| compound | space group | system | functional | remark | result |
|---|---|---|---|---|---|
| Ni3Al4 | C2/m | - | LDA | - | electronic density of states near the Fermi level (within about 0.2 eV) 0.493 states/eV per atom |
| orthorhombic CuZnInSb2 | Pmmm, no. 47 | at 6 GPa | GGA-PBE | - | a-axis lattice constant 3.045 Å; b-axis length 3.811 Å; cell length c 9.315 Å; ρ_calc 7.485 g/cm³; mean NN distance 2.692 Å; d_min(In–first shell) 3.004 Å |
| PdCd3 | Pm-3m | +3% uniaxial strain along [001] | vdW-DF2 | - | computed band gap 0.00 eV |
| tetragonal AlInMnNi | P4/mmm, no. 123 | +2% biaxial strain in the (001) plane | GGA-PBE | - | V/N 14.8 Å³/atom |
| BeZnO2 | P3m1 | -0.75% biaxial strain in the (0001) plane | GGA-PBE | without LO-TO splitting | highest Γ-point phonon frequency 823 cm⁻¹ |
| Sc2Ge2Te5 | P-3m1 | - | rev-vdW-DF2 | - | V/N 28.5 Å³/atom |
| orthorhombic Na5LiS6 | Amm2, no. 38 | - | HSE06@PBE | - | computed band gap 1.79 eV |
| LiInCl4 | - | two-dimensional crystal | SevenNet-l3i5 (machine-learned potential) | - | lowest zone-center optical phonon frequency (negative if imaginary) 87.46 cm⁻¹ |